First-principles data

Formula, Space group, System, Functional, Remark, Substitution energy E_sub [eV]
ordered Hg₀.₄Zn₀.₆Se₀.₈Te₀.₂, "Cm, No. 8", "Al replacing Hg (AlHg) (site 2 of 2), 1-in-6 replacement", DFT-r2SCAN, doubtful, -1.14
BiCaS₂Cl, "C2/m, No. 12", "Sb replacing Bi (SbBi), 1-in-6 replacement", WC, doubtful: it includes the strain energy of another functional's geometry, 0.30
CdZnS2, I-4m2, "In substituting for Zn, 1 in 8", DFT-PBEsol, -, 1.18
NbS₃-I, -, "Ti replacing Nb (TiNb) (site 2 of 2), 1-in-8 replacement", r²SCAN+D3(BJ)+SOC, doubtful: it includes the strain energy of another functional's geometry, -0.55
A15 V3Au, Pm-3n, "As substituting for V, 1 in 24", DFT-r2SCAN, -, 0.14
niobium tin platinum sulfide (NbSnPtS₆), "P3m1, No. 156", "Ta replacing Pt (TaPt), 1-in-4 replacement", OFR2, doubtful: it includes the strain energy of another functional's geometry, -1.10
tin titanium oxide (Sn₂TiO₄), "P4₂/mbc, No. 135", "Mn replacing Ti (MnTi), 1-in-4 replacement", DFT-r2SCAN, doubtful: it includes the strain energy of another functional's geometry, 4.03
Al₂InNAs₂, "Cm, No. 8", "Si replacing N (SiN), 1-in-6 replacement", MACE-MPA-0 (machine-learned potential), -, 2.23